DFT results

InS [P6₃/mmc, hexagonal], nanosheet, 1 monolayer
functional: PBE+D3(BJ)
VBM depth below vacuum: 6.41 eV

NbNiO₄ [P2/c, monoclinic], (001) surface, thickness t = 9.9 Å
functional: DFT (PBEsol)
VBM depth below vacuum: 7.01 eV

HfSnO₃ [R3̄, rhombohedral], nanosheet, layer count 2
functional: BLYP
VBM depth below vacuum: 4.83 eV

monoclinic ZrO2 [P21/c], (001) surface, 10.6 Å film
functional: r2SCAN meta-GGA
remark: doubtful: a label or description may not fit the structure that was computed
VBM depth below vacuum: 7.45 eV